DFT results

We ran rev-vdW-DF2 on a single GaS sheet placed on a single polar sheet of CuGaP₂Se₆ (polar layer strained into a √3×√3 on 1×1 coincidence cell at 30° rotation, with both its copper side and its dipole facing GaS) (remark: not checked against measurements; sensitive to the choice of valence shells) and found that its interlayer cohesive energy is 17.86 meV Å⁻² and its vertical distance between the nearest atomic planes of adjacent layers is 3.180 Å. We ran optB86b-vdW on a bilayer of α-In2Se3-type Ga2S3 (fourfold side up) on α-In2Se3-type Ga2S3 (fourfold side down) sliding from AbBcA BcAaB to AbBcA CaBbC stacking (sites lettered from the bottom, anions in capitals) (remark: not checked against measurements; this method probably binds layers somewhat too strongly) and found that its interlayer binding energy (in AbBcA BcAaB stacking) is 20.56 meV/Å². We ran rev-vdW-DF2 on bilayer CdI₂ (parallel stacking) sliding AbC AbC to AbC BcA (sites labeled bottom to top, uppercase for anions and lowercase for cations) (remark: not checked against measurements; sensitive to the choice of valence shells) and found that its E_b (AbC AbC) is 12.88 meV Å⁻², its sliding barrier out of AbC AbC stacking is 19.08 meV per unit cell, its sliding energy barrier per unit area, starting from AbC AbC stacking is 1.223 meV Å⁻², its ΔE_slide out of AbC BcA stacking is 14.57 meV per unit cell and its maximum restoring shear stress for interlayer sliding away from AbC AbC stacking is 236 MPa. We ran rev-vdW-DF2 on a stack of MoSe2, MoSe2 and WSe2 (bottom to top) in AbA CaC AcA stacking (sites lettered from the bottom, anions in capitals, strained to a common lattice) (remark: not checked against measurements; sensitive to the choice of valence shells) and found that its interlayer binding energy per interface is 22.82 meV Å⁻².